Cu3Au-type PdCu₃, vanadium substitutional on Pd, 1 of 8 replaced by PBEsol -> energy of substitution 1.43 eV
orthorhombic SrWO₄(110) surface (Cmc2₁), d_slab = 11.2 Å by PBEsol -> surface formation energy 0.60 J m⁻²
tetragonal CaIrFeGe₂ (I4̄m2), Ba substitutional on Ca (Ba_{Ca}), 1 of 5 replaced by PET-OMat-S (machine-learned potential) -> energy of substitution 0.91 eV
rhombohedral BaSr₂Lu₄O₉ (R32) by HSE06 -> crystallographic density Dx 7.602 g/cm3, average nearest-neighbor distance ⟨dNN⟩ 2.252 Å, cell parameter a 5.923 Å, lattice parameter c 24.94 Å, average bond length from Ba to its 3 closest atoms 2.609 Å, average bond length from Sr to its 3 closest atoms 2.561 Å
orthorhombic Ti₃WMo₂B₄ (Amm2), neutral H in an interstitial position (Hᵢ), 30-atom simulation cell, with respect to the elemental phases by HSE06 (remark: doubtful: it includes the strain energy of another functional's geometry) -> ΔEf -0.16 eV
Ag₂In, slab model of the (101) surface, ~8 Å thick ({610} of the parent cubic lattice) by HSE06 -> calculated band-gap energy 0.00 eV
CrTiZrN3 (I4mm), (110) surface, 6.5 Å film by r2SCAN -> average nearest-neighbor distance ⟨dNN⟩ 2.058 Å, film thickness (nucleus to nucleus) 4.582 Å, smallest interatomic separation 1.926 Å
cubic ScCu₄Al (F4̄3m), neutral antisite Sc on the Cu sublattice (Sc_{Cu}), 24 atoms per supercell by optB88-vdW -> density of states within about 0.4 eV of the Fermi energy 0.415 states/eV per atom
K2HgSnSe4 (I-42m), neutral K vacancy, 32-atom cell by PBEsol -> calculated largest Eg near the Fermi energy 1.509 eV, calculated highest occupied to lowest unoccupied eigenvalue gap 0.000 eV [measured: undoped K2HgSnSe4 (tetragonal): band gap 2.01 eV]
tetragonal Mg₃Sc₄Ru(110) surface (P4/mmm), d_slab = 9.1 Å by HSE06 -> calculated band-gap energy 0.00 eV
hexagonal TaNb₃C₂N₂ (P6̄m2), neutral Nb vacancy (V_{Nb}) (next to 3 C and 3 N), 32-atom simulation cell, with respect to the elemental phases by PBEsol -> ΔEf 3.82 eV
hexagonal Ti₃AsSe₃(0001) surface (P6₃/m), d_slab = 3.5 Å by r2SCAN -> surface formation energy 0.58 J m⁻²